First-principles data

Calculations on the (100) surface of RbLiWO4 [I-4] (8.6 Å film) with r²SCAN+D3(BJ) yield an ionization energy of 7.35 eV.

With EV93, we obtain for the (010) surface of In2F3 [C2/m] (4.3 Å film) an ionization energy of 5.15 eV.

With HISS+SOC, we obtain for the (010) surface of InGa4AlSb6 [Cm] (13.1 Å film) an ionization energy of 5.07 eV.

With r2SCAN, we obtain for the (11-20) face of PtMnBaO6 [P312] (5.1 Å thick film) an ionization energy of 6.42 eV.

With HSE06+D3, we obtain for a 2D slab of ordered Hf0.5Ti0.5SSe [Pm] (2L) an ionization energy of 5.97 eV.

With TM, we obtain for the (100) face of ordered In0.8Ga0.2P0.8As0.2 [Imm2] (4.1 Å thick film) an ionization energy of 5.20 eV.

With PBEsol, we obtain for the (110) face of ordered Cd0.5Zn0.5Te [Pmc21] (7.7 Å thick film) an ionization energy of 5.27 eV.

With r²SCAN+SOC, we obtain for the (11-20) face of CsIF6 [R-3] (8.1 Å thick film) an ionization energy of 7.71 eV.

Calculations on the (001) face of SrSeO4 [I41/a] (9.1 Å thick film) with HSE06 yield an ionization energy of 8.46 eV.

With HSE06, we obtain for the (010) face of ordered LaP0.8As0.2 [Immm] (12.0 Å thick film) an ionization energy of 3.90 eV.

With r2SCAN, we obtain for the (110) surface of NaLi2AsO4 [Pmn21] (8.4 Å film) an ionization energy of 5.72 eV.

Calculations on a (111) film of Cs2MnBr6 (about 12 Å thick (on the ordered crystal's own axes), with Rb for the outermost Cs) with r2SCAN yield an ionization energy of 6.39 eV.

With LDA, we obtain for the (110) surface of NaCdAs [F-43m] (13.8 Å film) an ionization energy of 3.64 eV.

Calculations on a 2D slab of GaInSe3 [P21/m] (1L) with HSE06+D3(BJ) (remark: doubtful) yield an ionization energy of 6.35 eV.

With r2SCAN, we obtain for the (11-20) face of RhSrO6At [P312] (5.4 Å thick film) an ionization energy of 5.45 eV.

Calculations on the (100) surface of Si7C [I-42m] (12.9 Å film) with r²SCAN+rVV10 yield an ionization energy of 4.87 eV.

With PBEsol, we obtain for the (010) face of Al2InSb3 [Cc] (13.3 Å thick film) an ionization energy of 4.74 eV.

Calculations on the (11-20) face of ordered Mg0.2Cd0.8S0.6Se0.4 [R3m] (8.3 Å thick film) with PBEsol yield an ionization energy of 5.91 eV.

Calculations on the (100) face of Ag2GeS2Te [Imm2] (4.1 Å thick film) with SG4 yield an ionization energy of 5.17 eV.

With HSE06, we obtain for the (010) face of SnHgAg2S3Te [Cm] (16.3 Å thick film) an ionization energy of 6.47 eV.

With HSE06, we obtain for the (11-20) surface of RbGdO2 [R-3m] (3.5 Å film) an ionization energy of 4.23 eV.

Calculations on the (010) face of NiScLaS3 [P21/m] (5.6 Å thick film) with r²SCAN+rVV10 yield an ionization energy of 3.80 eV.

Calculations on a sheet of Zr3TiSe8 [R-3m] (2 layers) with HISS (remark: doubtful: this k-mesh is coarse for a metal) yield an ionization energy of 6.30 eV.

With PBEsol, we obtain for a thin film exposing the (001) face of BiCuO3 (slab thickness of about 13 Å, indexed in the ordered cell, Bi atoms nearest the surface replaced with Sb) an ionization energy of 6.04 eV.

With r2SCAN, we obtain for the (010) face of In3BiSe6 [P21/m] (6.2 Å thick film) an ionization energy of 5.48 eV.

Calculations on the (100) face of GaZn2PN4 [I-4] (4.5 Å thick film) with HSEsol yield an ionization energy of 6.16 eV.

Calculations on the (001) face of YSeO3F [P21/c] (10.6 Å thick film) with PBEsol yield an ionization energy of 7.33 eV.

Calculations on the (100) face of InSc2N3 [P4/nmm] (9.6 Å thick film) with r2SCAN yield an ionization energy of 3.61 eV.

With r2SCAN, we obtain for the (001) face of GeTe2 [C2/c] (14.4 Å thick film) an ionization energy of 5.60 eV.

Calculations on a 2D slab of SbSeO [C2] (3L) with PBEsol yield an ionization energy of 4.81 eV.

With HSE06, we obtain for the (100) face of CaSr2BaSb2O [I4mm] (4.9 Å thick film) an ionization energy of 2.78 eV.

With rev-vdW-DF2, we obtain for the (111) face of PdRb2F6 [Fm-3m] (14.8 Å thick film) an ionization energy of 6.97 eV.